formula & space group & functional & result \\
\hline
AuCu2Sn & Pmmn & PBEsol & energy of formation -0.1 eV per atom \\
IrNiSi2 & #31 & PBEsol & density of states within about 0.2 eV of the Fermi level 0.170 states/eV per atom \\